{"formula": "AlCl₃* → AlCl₂* + Cl* on Al/Sc-terminated Al₃Sc(111) with 2.5 acac per nm²", "case": "2.03 nm² cell, acac: acetylacetonate", "xc": "rev-vdW-DF2", "remark": "the barrier may be too high, as the path starts above the reactants' lowest state", "TS Al···Cl distance (bond cleavage) [Å]": 2.88, "abs(ν_imag) at the TS, rigid slab [cm-1]": 31, "net Bader charge of the adsorbate at the transition state [e]": -1.41, "E_ZPE(TS) − E_ZPE(IS) [eV]": -0.01}